Q: What does RPBE//rev-vdW-DF2 give for the reaction Si(CH3)(OC(CH3)(CHC(CH3)(O)))* → acac* + SiCH3* on Mo(110) (acac: acetylacetonate) (remark: not checked against measurements)?
A: The ΔE_rxn (species adsorbed separately) is -0.95 eV.

Q: What does optB88-vdW//r2SCAN+rVV10 give for the reaction SiMe3Cl → SiC2H6* + CH3* + Cl* (SiMe3Cl = chlorotrimethylsilane) on bare Ru(0001) surface (surface cell area 1.01 nm²) (remark: not checked against measurements; other bonds change too)?
A: The reaction energy to the adsorbed products relative to the separated reactants (annealed surface) is -1.87 eV.